Calculated properties

When the reaction N-H* + HfCp(OMe)3 → N-Hf(C5H5)(OMe)2* + MeOH (HfCp(OMe)3 = (cyclopentadienyl)trimethoxohafnium) at a full inhibitor layer of acetic acid (bound by AcOH + NH2* → C2H3O2* + NH3; 4.3 per nm²), less one molecule per cell, on amorphous Si₃N₄ with surface densities of 4.3 NH₂ and 4.3 NH per nm² (1.16 nm² supercell, gas pressure 10 Pa) is calculated with transition-state theory on r2SCAN+rVV10 (remark: not checked against measurements; its edge-sharing tetrahedra may be unusually reactive; one patch of a glass that a learned potential made; the slab has a lower form; with estimated vibrations), the Arrhenius activation energy of the reaction from the adsorbed state (250 °C) is 0.78 eV, the log10 of the prefactor of the reaction from the adsorbed state in s⁻¹ (250 °C) is 7.9, the log10 of the rate constant of the reaction from the adsorbed state in s⁻¹ (250 °C) is 0.4, the log10 of the reverse rate constant in s⁻¹ (250 °C) is 10.9 and the log10 of the reaction probability per collision (250 °C) is -9.3.
When the reaction O-H* + Ru(EtCp)2 → O-Ru(EtCp)* + EtCpH (Ru(EtCp)2 = bis(ethylcyclopentadienyl)ruthenium) at a full inhibitor layer of dichlorodimethylsilane (bound by SiMe2Cl2 + H* → SiC2H6Cl* + HCl; 2.8 per nm²), less one molecule per cell, on amorphous SiO₂ surface bearing 4.1 OH groups per nm² (1.45 nm² supercell, gas pressure 10 Pa) is calculated with transition-state theory on rev-vdW-DF2//r2SCAN+rVV10 (remark: not checked against measurements; one patch of a glass that a learned potential made; the slab has a lower form; with estimated vibrations), the Arrhenius activation energy of the reaction from the adsorbed state (250 °C) is 2.46 eV, the log10 of the rate constant of the reaction from the adsorbed state in s⁻¹ (250 °C) is -12.6, the log10 of the reverse rate constant in s⁻¹ (250 °C) is 7.4, the Arrhenius activation energy of desorption of the gaseous product (250 °C) is 0.62 eV, the log10 of the rate constant of desorption of the gaseous product in s⁻¹ (250 °C) is 11.7 and the log10 of the reaction probability per collision (250 °C) is -24.7.
We ran transition-state theory on rev-vdW-DF2//r2SCAN+rVV10 on the reaction HfCp(NMe2)3 → C11H22HfN3* + H* (by C-H scission; HfCp(NMe2)3 = (cyclopentadienyl)tris(dimethylamido)hafnium) at a full inhibitor layer of pyridine (bound by pyridine → C5H4N* + ½ H2; 4.7 per nm²) on bare tungsten(110) (1.48 nm² supercell, gas pressure 10 Pa) (remark: not checked against measurements; with estimated vibrations) and found that its Arrhenius activation energy of the reaction from the adsorbed state (250 °C) is 2.85 eV, its log10 of the rate constant of the reaction from the adsorbed state in s⁻¹ (250 °C) is -19.3 and its log10 of the reaction probability per collision (250 °C) is -33.7.
When the reaction Hf(NEtMe)4 → C12H31HfN4* + H* (by C-H scission, on the surface's metal atoms; Hf(NEtMe)4 = tetrakis(ethylmethylamido)hafnium) on (0001)-oriented Ru with a (2×2) superstructure of hcp-bound O (one O per four surface Ru atoms) (1.01 nm² supercell, gas pressure 10 Pa) is calculated with transition-state theory on r2SCAN+rVV10 (remark: this method missed its lab check on sticking probabilities; crowded by its periodic images; with estimated vibrations), the Arrhenius activation energy of the reaction from the adsorbed state (250 °C) is 0.21 eV, the log10 of the prefactor of the reaction from the adsorbed state in s⁻¹ (250 °C) is 14.2, the log10 of the rate constant of the reaction from the adsorbed state in s⁻¹ (250 °C) is 12.1, the log10 of the reverse rate constant in s⁻¹ (250 °C) is 12.7 and the log10 of the reaction probability per collision (250 °C) is 0.0.
When the reaction O-H* + SiMe3(OMe) → O-SiMe3* + MeOH (SiMe3(OMe) = methoxytrimethylsilane) on amorphous HfO₂ surface bearing 6.7 OH groups per nm² (1.19 nm² supercell, gas pressure 10 Pa) is calculated with transition-state theory on rev-vdW-DF2//r2SCAN+rVV10 (remark: this method missed its lab check on sticking probabilities; one patch of a glass that a learned potential made), the Arrhenius activation energy of the reaction from the adsorbed state (250 °C) is 1.04 eV, the log10 of the rate constant of the reaction from the adsorbed state in s⁻¹ (250 °C) is 1.7, the log10 of the reverse rate constant in s⁻¹ (250 °C) is 3.9 and the log10 of the reaction probability per collision (250 °C) is -8.1.
We ran transition-state theory on rev-vdW-DF2//r2SCAN+rVV10 on the reaction C3H7Cl2Si* + H2O → C3H8Cl2Si + OH* at a full inhibitor layer of trichloro(propyl)silane (bound by Si(nPr)Cl3 → SiC3H7Cl2* + Cl*; 2.0 per nm²) on bare copper(111) (1.48 nm² supercell, gas pressure 10 Pa) (remark: r2SCAN+rVV10 missed its lab check on layers' densities and losses; includes a rearrangement of the surface) and found that its Arrhenius activation energy of the reaction from the adsorbed state (250 °C) is 1.07 eV and its log10 of the rate constant of the reaction from the adsorbed state in s⁻¹ (250 °C) is 2.4.
We ran transition-state theory on r2SCAN+rVV10 on the reaction MoCl5 → MoCl4* + Cl* at a full inhibitor layer of bis(dimethylamino)dimethylsilane (bound by SiMe2(NMe2)2 → SiC4H12N* + C2H6N*; 1.1 per nm²) on clean TiN(100) (1.78 nm² supercell, gas pressure 10 Pa) (remark: not checked against measurements; from a constrained structure, not a true saddle; other bonds change too; with estimated vibrations) and found that its Arrhenius activation energy of the reaction from the adsorbed state (400 °C) is 0.11 eV, its log10 of the prefactor of the reaction from the adsorbed state in s⁻¹ (400 °C) is 13.2, its log10 of the rate constant of the reaction from the adsorbed state in s⁻¹ (400 °C) is 12.3, its log10 of the reverse rate constant in s⁻¹ (400 °C) is 12.2 and its log10 of the forward rate per site in s⁻¹, ignoring the reverse reaction (400 °C) is 4.1.
We ran transition-state theory on optB88-vdW//r2SCAN+rVV10 on the reaction O-H* + WOCl4 → O-WOCl3* + HCl on amorphous Al₂O₃ surface bearing 7.2 OH groups per nm² (1.11 nm² supercell, gas pressure 10 Pa) (remark: r2SCAN+rVV10 missed its lab check on sticking probabilities; a higher saddle may lie on the way; includes a surface proton's move; one patch of a glass that a learned potential made; other bonds change too; the slab has a lower form) and found that its Arrhenius activation energy of the reaction from the adsorbed state (250 °C) is 0.26 eV and its log10 of the rate constant of the reaction from the adsorbed state in s⁻¹ (250 °C) is 10.8.